Simulation summary

Formula & Case & Method & Remark & Result \\
\hline
gas-phase dissociative ionization e⁻ + PH2(OtBu) → PH(OtBu) + H⁺ + 2 e⁻ & - & CCSD(T)//ωB97X-D3(BJ) & not checked against measurements & thermochemical threshold energy at 0 K 16.84 eV \\
bare amorphous HfO2 & ligand transfer O* + Hacnac → O-H* + acnac* (acnac = 4-iminopent-2-en-2-olate), which hands acnac to a top Hf atom (originally bonded to 5 O), 1.19 nm² cell & HSE06-D3(BJ)//r2SCAN+rVV10 & not checked against measurements; one patch of a glass that a learned potential made & adsorption energy before reaction (negative if bound) -2.53 eV; reaction energy (from the separated reactants to the product) -2.21 eV; reaction energy (from the separated reactants to the product, in the surface's lowest form found) -3.12 eV \\
pristine Ir(111) & N atom (in NH2; bonded to 2 H, and to 2 Ir of the surface) of the adsorbed product of the step NH3 → NH2* + H* (NH3 dissociates at a bond to H), coverage 0.98 × 10¹⁴ cm⁻² & r2SCAN+rVV10 & the product may have lower forms & bond length N-H 1.01 Å; bond length N-Ir (to the surface) 2.09 Å; height above the adsorbate-free surface's top heavy atom 1.7 Å \\
perovskite BaTiO3 with 2 Y substituting for Ba and 1 Ba vacancy per 8 formula units & lowest arrangement found, stress-free, space group P4mm, pseudocubic axes a ≤ b ≤ c, single domain at 0 K and fixed strain & PBEsol & the same calculation in r2SCAN+rVV10 missed its lab check; functionals give different forms of the perovskite cell; the cell is polar, so this may be a frozen ferroelectric's response & permittivity between fields of ±1 MV/cm (along b) 51.9; polarization induced by 1 MV/cm (along b) 4.51 μC/cm²; energy density stored at 1 MV/cm (along b) 2.24 J/cm³ \\
amorphous SiO2 with 4.1 OH per nm² & band of the symmetric N-C stretch of CH3 bonded to N (mixed with the rock of CH3 bonded to N; 2 modes per cell) at the reacting site before the step O-H* + O-Hf(C5H5)(NMe2)2* → (O)2Hf(C5H5)(NMe2)* + HNMe2 (earlier: HfCp(NMe2)3 binds at O-H and loses NMe2 as HNMe2), 1.5 nm² cell & PBEsol & not checked against measurements; one small patch, and a learned potential made the glass & infrared intensity (per cell, field normal to the surface) 33 km/mol \\
CH2CHCHCH* → CHCHCHCH* + H* on the Al-terminated θ-CuAl2(001) surface & - & rev-vdW-DF2 & - & C-H distance in the transition state (breaking bond) 1.75 Å; magnitude of the transition state's imaginary frequency (rigid slab) 783 cm-1; net Bader charge on the adsorbate in the transition state -2.36 e; zero-point correction to the forward barrier -0.16 eV \\
wurtzite ZnS with Ca on 16.7% of the cation sites & stress-free, one quasi-random Zn40Ca8S48 cell & r2SCAN & not checked against measurements & lattice constant a 3.933 Å; lattice constant c 6.304 Å \\
wurtzite AlN with Ca on 16.7% of the cation sites and Zr on 16.7% of the cation sites & (0001) film at -1% biaxial strain, one quasi-random Al32Ca8Zr8N48 cell, single domain & r2SCAN+rVV10 & - & clamped-ion piezoelectric constant e33 -0.59 C/m²; internal-strain part of the piezoelectric constant e33 2.18 C/m²; clamped-ion elastic constant C33 377 GPa \\
rocksalt YP & r2SCAN-relaxed structure & PBEsol & - & ballistic conductance per area (across the (001) plane) 0.118 ×10¹⁵ S/m²; ballistic conductance per area (across the (110) plane) 0.121 ×10¹⁵ S/m²; ballistic conductance per area (across the (111) plane) 0.124 ×10¹⁵ S/m² \\
rearranged OH-bearing amorphous Al2O3 surface at an adsorbed HCl coverage of 7.2 nm⁻² & removal of one surface atom as AlCl3(g), lateral cell area of 1.11 nm² & r2SCAN+rVV10 & not checked against measurements; a rebuilt layer, which a real surface needn't reach; an upper bound; one patch of a glass that a learned potential made & removal energy (at the easiest site found, with any ligands taken from the surface) 2.54 eV \\
wurtzite Al0.67Sc0.33N co-doped with Mg (4.17% of cation sites) and Si (4.17% of cation sites) & cell and ions relaxed to zero stress, single Al28Sc16Si2Mg2N48 SQS cell & HSE06 & the same calculation in r2SCAN+rVV10 missed its lab check & electromechanical coupling kt² 20.8 % \\
polar o-HfO2 (Pca2_1) with a cation sublattice that is 12.5% Mo and 6.25% vacant, the vacancies compensating the Mo & cell and ions relaxed to zero stress, single Hf26Mo4O64 SQS cell & PBEsol & not checked against measurements; uncertain, as one strain is very soft & Hill bulk modulus 142 GPa; Hill shear modulus 74 GPa \\